First-principles data

PBE run on Zr6HfGeO16 [C2] finished: mean atomic volume = 11 A^3/atom
PET-OMat-S (machine-learned potential) run on cubic PbZrO3 [Pm-3m, No. 221] (remark: without LO-TO splitting) finished: maximum zone-center phonon frequency (no LO-TO splitting) = 517 1/cm
PBEsol run on YScGaN3 [P3m1] finished: electron band mass = 0.35 m_e
r2SCAN run on Sn4PbSTe4 [R3m, No. 160] finished: electron band mass = 0.16 m_e